{"formula": "coincidence interface of Si-terminated CoSi2(111) with N-terminated WC-type TaN(0001)", "case": "matched at 7:12 surface cells, rotated by 10.9°, TaN strained by -2.2% and -2.2%", "xc": "r2SCAN", "remark": "an idealized interface; a lower structure may exist; the clean interface may be only metastable", "shortest Co-N distance across the interface [Å]": 2.03, "shortest Co-Ta distance across the interface [Å]": 3.08, "shortest Si-N distance across the interface [Å]": 1.70, "shortest Si-Ta distance across the interface [Å]": 2.53}
{"formula": "coincidence interface of Si-terminated CoSi2(111) with β-Si3N4(0001)", "case": "matched at 4:1 surface cells, rotated by 0°, Si3N4 strained by -1.2% and -1.2%", "xc": "r2SCAN", "remark": "an idealized interface", "shortest Co-N distance across the interface [Å]": 2.93, "shortest Co-Si distance across the interface [Å]": 2.30, "shortest Si-N distance across the interface [Å]": 1.77, "shortest Si-Si distance across the interface [Å]": 2.60}